Calculated properties

DD-PBE0 predicts that substitutional hydrogen on an oxygen site, H_O, in amorphous indium gallium zinc oxide (In:Ga:Zn = 2:1:2) (EF − E_CBM = 0, vs. ½O2 and ½H2) (remark: a learned potential made the glass; not checked against measurements) has a SD of E_form over sites (charge state +1) of 0.35 eV. r2SCAN ΔSCF on r2SCAN+rVV10 geometries predicts that an O atom (in C3H6O; bonded to C, and to Si of the surface) of reacted acetone (inserted into a surface Si-Si bond) on Cl/Si(100)-(2×1) (1 ML, one Cl per dimer atom) (coverage = 0.85/nm2) (remark: other products may be lower) has an O 1s core-electron binding energy (CEBE) from the adsorbate-free substrate's vacuum level on a scale anchored to one measured line of 537.11 eV. optB88-vdW//rev-vdW-DF2 gives Al(CH3CH(CH2)CH3)2Br* → Al(CH3CH(CH2)CH3)2* + Br* on the Al-terminated Al3Ti(110) surface (remark: this method puts whole depositions too far uphill) a reaction energy with each species adsorbed separately of -0.09 eV. rev-vdW-DF2 gives a vdW heterojunction of 1L SnS2 on 1L GaS with antiparallel AbbA-AcB stacking order (bottom-up stacking notation, uppercase anions, strained into a commensurate 1×1 cell) (remark: not checked against measurements) a change in electrostatic potential from the bottom vacuum to the top vacuum of -31.0 mV. rev-vdW-DF2 gives the band of the antisymmetric deformation of CH3 bonded to N (the higher in wavenumber of 2 such; 2 modes per cell) at the reacting site after the step SiMe3(NMe2) → SiMe3* + NMe2* on bare AlN(10-10) (cell area 0.9 nm²) (remark: not checked against measurements; the product may have lower forms) an infrared intensity per cell for polarization perpendicular to the surface of 2.9 km/mol. ωB97M-V/SMD//B3LYP-D4 predicts that HF-mediated hydrolytic cleavage of the Si–Si bond of the silicon model cluster SiH(SiH3)2-SiH3 in water (3 more waters included explicitly, 1 mol dm⁻³ etchant, proceeds directly with no adduct) (remark: this method missed its lab check) has an electronic energy of the reactant complex relative to the isolated reactants of -22.0 kJ/mol, an electronic energy of the transition state relative to the separated reactants (Si-O forms, Si-Si breaks and 5 H transfers) of 109.0 kJ/mol and an electronic energy of the exit-channel complex relative to the separated-reactant asymptote of -69.5 kJ/mol. RPBE ΔSCF on r2SCAN+rVV10 geometries gives a surface Mo atom (bonded to H and 10 Mo, and to C of the adsorbate; 0.1 Å above the adsorbate-free surface's top heavy atom; one of 2 alike) beside the adsorbed product of the step Me* → CH2* + H* (earlier: Me is adsorbed alone) on bare Mo(110) surface (coverage = 0.89/nm2) (remark: the product may have lower forms) a Mo 3d5/2 binding energy (referenced to the Fermi level, calibrated to one measured line) of 227.82 eV and a molybdenum 3d5/2 core-electron binding energy shift (ΔCEBE) from the same level in the substrate of -0.08 eV. harmonic transition-state theory on rev-vdW-DF2 gives the reaction SiH4* → SiH3* + H* on Si-terminated TiSi(210) (axes b < c < a) (remark: this method missed its lab check on barriers) a log10 of the forward rate constant in s⁻¹ at 200 °C of 11.2, a log10 of the forward rate constant in s⁻¹ at 300 °C of 11.6, a log10 of the forward rate constant in s⁻¹ at 400 °C of 11.9, a log10 of the site-normalized backward rate constant in s⁻¹ at unit coverages, 300 °C of 10.6 and a log10 of the reactive sticking coefficient at 300 °C of 0.0.